AM05 run on Co1 Ga1 Mn2 (F-43m, cubic), under biaxial strain of +2.4% in the (001) plane finished: density of electronic states g(E) within roughly 0.2 eV on either side of the Fermi level = 1.204 states/eV per atom, average electron speed at the Fermi level = 1.771 10⁵ m/s, spin polarization near EF = -35.13 %, maximum local spin moment = 2.916 Bohr magnetons
DFT (LDA) run on As1 Ga4 N3 (P3m1, trigonal) finished: density of electronic states g(E) within roughly 0.2 eV on either side of the Fermi level = 0.110 states/eV per atom